First-principles data

* ordered Cr₃Sn₀.₅Ge₀.₅ (P3̄m1), 2 + 2 superlattice: HSE06 hybrid DFT electronic DOS in a window of about ±0.4 eV centered on the Fermi energy 0.453 states/eV per atom
* Au4TiCu (Amm2), 1 + 1 superlattice: GGA-PBEsol net magnetization 0.10 Bohr magnetons per atom
* RhCoCr₆ (Pm3̄), 1 + 1 superlattice: MACE-MPA-0 (machine-learned potential) elastic Debye temperature θD 461.2 K
* Al₂Ni₄IrRuC (P4mm), 1 + 1 superlattice: TPSS reflectance R at λ = 589 nm 57.04 %, index of refraction at 589 nm 2.701, imaginary part of the refractive index at 589 nm 3.384, index of refraction at 193 nm 2.135, imaginary part of the refractive index at 193 nm 1.919
* GaAlPt₂NiTi (Pmm2), 2 + 2 superlattice: PET-OMat-S (machine-learned potential) formation enthalpy -0.67 eV/atom
* Pb₃NBi (P6₃/mmc): GGA-PBEsol formation enthalpy 0.21 eV/atom
* AgSb (Pmma): WC electronic DOS in a window of about ±0.4 eV centered on the Fermi energy 0.383 states/eV per atom
* TaSeS (Cm): r2SCAN+D3(BJ) calculated Eg 0.00 eV [lab value: TaSeS (phase not stated): band gap = 0 eV (a metal, no gap)]
* CrMnB₂ (P2/c), 2 + 2 superlattice: r2SCAN meta-GGA calculated Eg 0.00 eV
* SnIn₂LiSr (I4mm): r2SCAN+SOC atomic volume 26.6 Å^3/atom
* TaNbPd6 (P21/m), 2 + 2 superlattice: MACE-MPA-0 (machine-learned potential) atomic volume 15.6 Å^3/atom
* Ni₄Cr (I4/m): GGA-PBEsol electronic DOS in a window of about ±0.4 eV centered on the Fermi energy 1.348 states/eV per atom
* ordered Sn₀.₅Ge₀.₅S₂ (P222₁), 2 + 2 superlattice: HSE06 hybrid DFT atomic volume 26.9 Å^3/atom
* PdNiCaGeSi (P4/nmm), 1 + 1 superlattice: MACE-MPA-0 (machine-learned potential) formation enthalpy -0.67 eV/atom
* MoWPt4Co2 (Amm2), 1 + 1 superlattice: GGA-PBEsol net magnetization 0.14 Bohr magnetons per atom
* Cd₂Ag₂ScLaP₄ (P3m1), 2 + 2 superlattice: HSE06 hybrid DFT direction-averaged hole mass mh (harmonic mean) 0.221 mₑ
* FeCl₂, two-dimensional crystal: rev-vdW-DF2 net magnetization 1.33 Bohr magnetons per atom
* Sc₃LaP₄ (Cmmm): r2SCAN meta-GGA volumetric mass density 3.909 g/cm3, mean nearest-neighbour (NN) spacing 2.709 Å, lattice parameter along the a axis 7.820 Å, lattice parameter b 11.05 Å, unit cell dimension c 3.911 Å, average distance from P to its 6 nearest neighbors 2.766 Å
* Te₂Se, two-dimensional crystal: mTASK (remark: doubtful) electron affinity (EA) 4.36 eV
* CuPdSn (I4/mmm): r2SCAN meta-GGA calculated Eg 0.00 eV
* Ca2Pt2Cd (Immm): GGA-PBEsol electronic DOS in a window of about ±0.4 eV centered on the Fermi energy 0.404 states/eV per atom
* C15 Co₂Nb: vdW-DF-cx (remark: doubtful: it includes the strain energy of another functional's geometry) formation enthalpy -0.21 eV/atom [lab value: formation enthalpy = -13.7 kcal/mol (298 K)]
* SnAu (P6/mmm), 1 + 1 superlattice: r2SCAN meta-GGA calculated Eg 0.00 eV [lab value: SnAu (B8_1, P63/mmc): band gap = 0 eV (a metal, no gap)]
* Mg2Ga2S5, sheet, two layers, turned 180°, S over S: rVV10 adhesion energy between the two layers 0.205 J/m²
* NaCl-type HgTe: MS2 calculated Eg 0.00 eV [lab value: HgTe (phase not stated): band gap = 0.0 eV (zero-gap material)]
* Rh₃Ti (Pm3̄m): OFR2 electronic DOS in a window of about ±0.4 eV centered on the Fermi energy 0.900 states/eV per atom
* Sn₄CoOs (I422): MS-PBEl electronic DOS in a window of about ±0.4 eV centered on the Fermi energy 0.586 states/eV per atom
* ordered Ba₀.₇₅Sr₀.₂₅CaSn₀.₅Si₀.₅ (P1), 2 + 2 superlattice: GGA-PBEsol atomic volume 33.6 Å^3/atom
* Cs2BaSrSb2 (Pmma), 2 + 2 superlattice: GGA-PBEsol atomic volume 48.3 Å^3/atom
* Y3PSb2 (I4/mmm): PET-OMAD-S (machine-learned potential) K0 69 GPa
* CuGeAsTe (R3m): GGA-PBEsol electronic DOS in a window of about ±0.4 eV centered on the Fermi energy 0.296 states/eV per atom
* NbSeS (P3m1), 3 + 3 superlattice: r2SCAN+D3(BJ) volumetric mass density 5.461 g/cm3, mean nearest-neighbour (NN) spacing 2.527 Å, lattice parameter along the a axis 3.394 Å, unit cell dimension c 18.64 Å, average distance from Se to its 3 nearest neighbors 2.592 Å, average distance from S to its 3 nearest neighbors 2.479 Å